DFT results

Crystal, System, Theory, Remark, Result
gas-phase dissociative ionization e⁻ + B(OiPr)3 → B(OiPr)2 + OiPr⁺ (rearranged) + 2 e⁻, -, r²SCAN-D4//ωB97X-D3(BJ), not checked against measurements, "E_th (thermochemical, 0 K) 11.17 eV"
amorphous indium-gallium oxide (3:1 In:Ga), "In atom (bonded to 6 O; 3.32 Å from the defect) at interstitial H (charge +1; as a hydroxyl; nearest metals Ga at 2.4 Å, In at 2.5 Å, Ga at 2.5 Å, In at 2.6 Å and In at 3.3 Å)", r²SCAN, "not checked against measurements; a learned potential made the glass; without the cell's charged background, about 0.2 eV higher per unit of positive charge; with the core hole its sign may differ", "initial-state In 1s binding energy relative to the average for indium in the defect-free film -0.38 eV; In 1s binding energy shift without final-state effects, relative to the same atom in the absence of the defect 0.06 eV"
amorphous gallium zinc oxide (Ga:Zn = 1:2 in atomic ratio) with interstitial hydrogen, average over sites, DD-PBE0, a learned potential made the glass; not checked against measurements, energy below the CB edge at which the +1 and -1 charge states have equal formation energies (only the hydride counted for -1) 0.06 eV
two-atom system of uncharged Br and Hf in free space, "most stable electronic state found, E = 0 for the dissociated atoms", scalar-relativistic Hartree-Fock, not checked against measurements, V(r = 0.8 Å) 517.0 eV; V(r = 0.9 Å) 322.5 eV; V(r = 1 Å) 206.9 eV